One impact of a neutral 8 eV He atom on bare W(100) slab (projectile launched perpendicular to the surface, aimed to miss top-layer tungsten by 1.19 Å and tungsten 1.5 Å deep by 1.11 Å, 0 K substrate, depths taken from the highest host atom, negative above it) was studied in r2SCAN molecular dynamics (remark: one trajectory, not a mean), where its depth of the projectile (at 24 fs) equals -0.05 Å, its depth of the projectile (at 33.9 fs) equals -0.20 Å, its depth of the projectile (at 46.2 fs) equals -1.41 Å, its depth of the projectile (at 56.7 fs) equals -2.89 Å and its depth of the projectile (at 63.5 fs) equals -3.90 Å.